transition-state theory on r²SCAN+rVV10 run on a-SiO2 with a surface OH coverage of 4.1 per nm², reaction O-H* + Ru(EtCp)2 → O-Ru(EtCp)* + EtCpH (Ru(EtCp)2 = bis(ethylcyclopentadienyl)ruthenium) at a full inhibitor layer of 1,3-diisopropylimidazol-2-ylidene (bound by IiPr + H* → C9H17N2*; 0.7 per nm²), 1.45 nm² surface unit cell, gas-phase pressure of 10 Pa (remark: not checked against measurements; one patch of a glass that a learned potential made; the slab has a lower form; with estimated vibrations) finished: decadic logarithm of the rate constant for release of the gaseous product from the surface in s⁻¹ at 250 °C = -1.7, base-10 logarithm of the per-site forward rate in s⁻¹ at 250 °C, assuming no reverse reaction = -9.8